DFT results

formula & symmetry & system & method & remark & CBM effective mass [m₀] \\
\hline
MgCd2Zn3Te6 & P3m1 & - & HLE16 & - & 0.17 \\
1T-hafnium diselenide & P$\bar{3}$m1, trigonal & uniaxial [0001] strain of -1.5% & rev-vdW-DF2 & doubtful: the gap is so narrow that the bands may be inverted & 0.42 \\
triclinic O$_8$P$_2$Zn$_3$ & P$\bar{1}$, triclinic & uniaxial [010] strain of -0.75% & DFT-HSE06 & - & 0.44 \\
monoclinic gallium antimonate & P2/c, monoclinic & - & DFT-PBEsol & - & 0.19 \\
Hf2ZrSiO8 & Cmm2 & on the lattice of Hf2TiSiO8 & DFT-PBEsol & - & 0.76 \\
trigonal AlBN$_2$ & P3m1, trigonal & - & DFT-r2SCAN & - & 0.49 \\
monoclinic C$_7$H$_3$IN$_4$ & P2$_1$, monoclinic & pressure: 1.5 GPa & HSE06+D3(BJ) & doubtful & 4.14 \\
NbSe2Cl2 & - & sheet, +2% uniaxial strain in its plane, at right angles to a shortest lattice vector & DFT-PBEsol & - & 1.94 \\
Mg2NiO4 & Cmmm & on the lattice of Mg2PdO4 & DFT-PBEsol & doubtful & 1.23 \\
tetragonal CuF$_6$Ta & P4$_2$/mcm, tetragonal & - & MGGAC & - & 2.68 \\
triclinic C$_{16}$H$_{14}$IN$_3$Te$_2$ & P1, triclinic & - & HSE06+D3(BJ) & - & 3.03 \\
tetragonal AgAuS$_4$SiZn & I$\bar{4}$, tetragonal & (001) in-plane biaxial strain of +2% & DFT-PBEsol & - & 0.14 \\